Computed values

| Formula | Case | Theory | Remark | Result |
|---|---|---|---|---|
| amorphous oxide with a metal composition of In:Ga:Zn = 3:2:1 | O atom (bonded to 1 In and 2 Ga; 2.56 Å from the defect) at interstitial H (charge -1; as H on metal; nearest metals In at 1.8 Å, Ga at 2.4 Å, Ga at 2.9 Å, In at 2.9 Å and Zn at 3.0 Å) | r2SCAN | not checked against measurements; a learned potential made the glass; usually not the lowest form at this charge; without the cell's charged background, about 0.2 eV higher per unit of positive charge; with the core hole its sign may differ | initial-state O 1s binding-energy shift (relative to its element's mean in the defect-free film) 0.06 eV; initial-state O 1s binding-energy shift (relative to the same atom without the defect) -0.01 eV |
| rutile tin dioxide | Co on the Sn site (Co_Sn), charge -1, spin 2, about D2h symmetry, nucleus: Sn with 6 O at 2.05 to 2.09 Å, 3.68 Å from the atom with the most spin, mean of 4 alike | PBEsol on HSE06 geometries | the isotropic part lacks core polarization | isotropic ¹¹⁹Sn hyperfine coupling a -31.1 MHz; axial ¹¹⁹Sn hyperfine coupling b (A∥ = a + 2b) -1.65 MHz |
| amorphous ternary oxide containing indium and gallium in a mole ratio of 3 to 1 | O atom (bonded to 2 In and 1 Ga; 3.95 Å from the defect) at interstitial H (charge -1; as a hydroxyl; nearest metals Ga at 2.3 Å, In at 2.4 Å, Ga at 2.6 Å, In at 2.6 Å and In at 3.4 Å) | r2SCAN | such values missed their lab check; a learned potential made the glass; it may ionize in a larger cell; metals trap two of the electrons, and in HSE06 such forms are almost never as stable as charge +1 | quadrupole coupling C_Q of ¹⁷O 4.65 MHz; field-gradient asymmetry η 0.68 |
| aqueous cleavage of the Si-Ge bond of SiH-Ge at a corner of a ten-atom cage cut from silicon and capped with H, as on a (111) face, with Si elsewhere (a cluster model of SiGe) by HF | with 3 extra explicit water molecules and 1 M etchant, via a direct route with no adduct, other than the lowest route identified | ωB97M-V/C-PCM//B3LYP-D4 | this method missed its lab check; ωB97M-V's barriers for Ge and SiGe are far above those from measured etch rates | Gibbs energy barrier at 25 °C (largest rise from the reactants or any minimum reached first) 130.3 kJ/mol |
| initially bare Si(100), with buckled dimers (p(2×2)), then modified (added HCl: 1.7 per nm²) | recoil ejection of H from the surface, kick along the outward normal to the H atom, which has 1 H-Si bond to the surface and lies 0.51 Å below the highest atom, 1.18 nm² cell at 0 K | r2SCAN+rVV10 on r2SCAN geometries | the same calculation in r2SCAN missed its lab check on differences between elements' cohesive energies | frozen-atom removal energy (to take neutral H far away with every atom frozen) 3.52 eV |
| AlH2(Me-amd) adsorbed on Al-terminated NiAl(100) | Me-amd: N,N'-dimethylacetamidinate | rev-vdW-DF2 | - | zero-point energy change on adsorption 0.04 eV; work function change on adsorption (one adsorbate per 1.0 nm²) -0.37 eV; highest harmonic wavenumber of the adsorbate 2998 cm-1 |
| amorphous In-Ga-Zn oxide (In:Ga:Zn = 1:3:6) | Zn atom (bonded to 4 O at 1.95 to 2.16 Å), defect-free, quenched sample 5 | r2SCAN with semicore states | such values missed their lab check; a learned potential made the glass | quadrupole coupling C_Q of ⁶⁷Zn 23.1 MHz |
| the aqueous equilibrium [Ag(C3H4N2)(OH)] + C3H3N2⁻ ⇌ [Ag(C3H3N2)2]⁻ + H2O | ligand, in any protonation state: pyrazole | DLPNO-CCSD(T)/CBS//B3LYP-D4 plus ωB97M-V/SMD solvation with no outer waters | the same calculation in ωB97M-V/SMD missed its lab check; the method's mean absolute error on like measurements is 9.5 log units | log10 of the binding constant at 25 °C 10.8 |